First-principles data

hybrid DFT (HSE06) predicts that Tl2GeO3 (Cc, No. 9) has a computed band gap of 3.2 eV.
G0W0 with spin-orbit coupling gives ZnGaSbTe (Pmn21) a computed band gap of 1.4 eV.
DD-r2SCANH with spin-orbit coupling gives mercury indium sulfide (Fd-3m, No. 227) a computed band gap of 1.7 eV. Experiment gives it a band gap of 2.0 eV (spinel).
DFT (r2SCAN) predicts that NaTa6C6 (I4/mmm, No. 139) has a computed band gap of 0.0 eV.
HSE06 with spin-orbit coupling predicts that NiHf2S4 (P-3m1, No. 164) has a computed band gap of 0.3 eV.
hybrid DFT (HSE06) predicts that CsSe4S5 (P-1) has a computed band gap of 1.5 eV.
hybrid DFT (HSE06) predicts that carbon disulfide (Cmce, No. 64) has a computed band gap of 3.9 eV.
HSE06+D3 gives TlCd3O(OH)4F3 (P21) a computed band gap of 2.7 eV.
hybrid DFT (HSE06) predicts that NiBe16Si16As32 (P1, No. 1) has a computed band gap of 1.3 eV.
G0W0 with spin-orbit coupling gives Li3Ga3As4O12 (I-43d, No. 220) a computed band gap of 6.9 eV.
hybrid DFT (HSE06) predicts that K3AgMg4(AsO4)4·4H2O (P1) has a computed band gap of 4.6 eV.
hybrid DFT (HSE06) gives Ge20Si3 (Pm-3n, No. 223) a computed band gap of 1.8 eV.
hybrid DFT (HSE06) gives Pr2Ti3O9 (Imma) (remark: 4f levels left out) a computed band gap of 3.8 eV.
DD-r2SCANH with spin-orbit coupling predicts that LaAlP2 (Pnma, No. 62) has a computed band gap of 0.5 eV.
r2SCAN+rVV10 gives KZnHTe (P63mc, No. 186) a computed band gap of 2.6 eV.
hybrid DFT (HSE06) gives ZnAlAsSe (R3m) a computed band gap of 2.5 eV.
DFT (r2SCAN) predicts that Ti3Pt7Cu4 (Cmmm, No. 65) has a computed band gap of 0.0 eV.
hybrid DFT (HSE06) predicts that Li12PtMo5O24 (P1) has a computed band gap of 2.8 eV.
hybrid DFT (HSE06) predicts that Ge2B2O5 (C2/c, No. 15) has a computed band gap of 4.4 eV.
r2SCANh gives SrCu2SiSe4 (I222, No. 23) a computed band gap of 1.3 eV.
an optimally tuned hybrid with spin-orbit coupling predicts that MoB2S4 (P-6, No. 174) has a computed band gap of 2.4 eV.
DFT (r2SCAN) predicts that Ca7CdO8 (Fm-3m) has a computed band gap of 4.0 eV.
DFT (r2SCAN) gives AcCo2Si2 (I4/mmm) a computed band gap of 0.0 eV.
hybrid DFT (HSE06) gives BeGeSi29N40 (P1, No. 1) a computed band gap of 4.4 eV.